DFT results

According to r²SCAN+rVV10, CdBeSe₂ [P4₁2₁2, no. 92] has a volume of 22.8 Å³ per atom.